Computed values

## diamond (carbon), sulfur–vacancy pair, charge -1, spin 1/2, about D3d symmetry, nucleus: C with 4 C at 1.54 to 1.56 Å, 3.13 Å from the atom with the most spin, mean of 6 alike
PBEsol on HSE06 geometries results
A_iso(¹³C): 7.12 MHz
b(¹³C) (where A∥ = a + 2b): 1.95 MHz
Voronoi atomic spin population ρ: 0.017 electrons

## 4H-SiC (P63mc), Cd on Si's site, 4H polytype, charge -1, spin 1/2, on the hexagonal site of Si, about C1 symmetry, nucleus: C with 3 Si at 1.81 to 1.84 Å and 1 Cd at 2.15 Å, 3.5 Å from the atom with the most spin
r²SCAN on HSE06 geometries results
remark: in a test radical the isotropic part was over 25% off the all-electron value
A_iso(¹³C): 21.9 MHz
b(¹³C) (where A∥ = a + 2b): 16.1 MHz